First-principles data

According to HSE12s, Hf1 Rh5 (Cmmm, orthorhombic) (under biaxial strain of -0.5% in the (001) plane) has a volume of 14.3 Å³ per atom.
At the HSE06 level, Ba3 Ni1 O4 (R-3c, rhombohedral) (+2% [0001] uniaxial strain, lateral dimensions fixed) shows a largest spin moment on one atom of 1.486 μB.
According to rev-vdW-DF2, Se8 Sn1 Ti2 V1 (P3m1, trigonal) (fixed W2VSnSe8 cell) has a density of states within about 0.4 eV of the Fermi level of 0.450 states/eV per atom, a spin polarisation near the Fermi level of 21.39 % and a largest spin moment on one atom of 1.038 μB.
According to GLLB-SC, Tl2CdPbS4 (I-42m) has an electron effective mass of 0.54 electron masses.
According to PBEsol, Fe3 Nb1 Ta2 (P4/mmm, tetragonal) has a density of 12.41 g/cm³, a mean distance to the nearest neighbour of 2.611 Å, a lattice constant a of 3.025 Å, a lattice constant c of 9.097 Å and a mean distance from the Nb site to its 8 nearest neighbours of 2.642 Å.
According to HSE06, B2 Ga1 In4 P7 (Imm2, orthorhombic) (biaxially strained by +3% in the (010) plane, cell otherwise fixed) has an onset of strong absorption (10 per μm) of 2.556 eV, a reflectance at 589 nm of 32.35 %, a refractive index at 589 nm of 3.628, an extinction coefficient at 589 nm of 0.178, a refractive index at 193 nm of 1.759 and an extinction coefficient at 193 nm of 2.780.
According to PBEsol, As2 Ga1 In1 (P3m1, trigonal) (under biaxial strain of +2.4% in the (10-10) plane) has an energy relative to the unstrained cell of 10.27 meV/atom and a mean in-plane stress, positive in tension of 2.729 GPa.
At the MACE-MPA-0 (machine-learned potential) level, Ga1 O3 Y1 (Pm-3m, cubic) shows a lowest optical phonon at the zone centre (negative if imaginary) of -154.9 cm⁻¹.
At the r²SCAN level, C4 W1 Zr4 (I4/m, tetragonal) shows a formation energy of -0.82 eV per atom.
At the EAM (force field) level, Al5 Ni2 Ti1 (P2/m, monoclinic) shows a bulk modulus of 81 GPa.
At the r²SCAN level, Ag1 Mn1 Te4 Tl2 (I-42m, tetragonal) shows a calculated band gap of 0.00 eV.
At the PBEsol level, K2CdSnI6 (R3) shows a calculated band gap of 1.14 eV.